compound; symmetry; case; functional; remark; result
Ni2NbAl (100); Fm-3m, No. 225; half a layer of Ni termination above NbAl; r2SCAN meta-GGA; -; specific surface energy 2.68 J/m^2
alpha-arsenic(III) telluride; -; F on the Te site, most favourable growth environment for this defect, position 4i, (x, y, z) = (0.28, 0, 0.34); r2SCAN+rVV10 with HSE06 band edges; -; defect formation energy ΔHD,q (q = -1, EF = EV) 1.52 eV
InAl2Sb3; Cc, No. 9; Sb antisite on the In site; r2SCAN+rVV10 with HSE06 band edges; further charges may be stable; full width at half maximum of the emission band at 300 K for electron capture at charge +1 0.19 eV
Ti8ON7; Fm-3m, No. 225; dilute-limit Co incorporation; r2SCAN meta-GGA; it replaces Ti; "ΔH_sol at saturation 2.55 eV; misfit volume ΔV -1.2 Å³ per solute atom; magnetic moment of the solute atom 2.0 μ_B"
titania (TiO2); -; Na_i migration, anatase, charge state +1; RPA+ on r2SCAN's orbitals; this method missed its lab check; activation energy for 3D migration 0.52 eV
BaMn2O3 (011); Immm, No. 71; half a layer of Ba termination above O; r2SCAN+U; -; "unoccupied surface-state depth (Ec − Ess) 0.36 eV; direction-averaged surface stress (tensile positive) 1.4 N/m"
CuInSeS; Cc; (010) surface, ending in Se over In, from the bulk band edges; HSE06 hybrid DFT; -; VBM depth below vacuum 5.65 eV
zinc blende indium(III) phosphide; -; defect pair of N on the P site and a H interstitial; HSE06 hybrid DFT; -; "binding energy of the complex (EF at the VBM, positive = bound) 1.25 eV; binding energy of the complex (EF at midgap, positive = bound) 1.25 eV; binding energy of the complex (EF at the CBM, positive = bound) 1.25 eV; binding energy of the complex (neutral defects, positive = bound) 1.30 eV"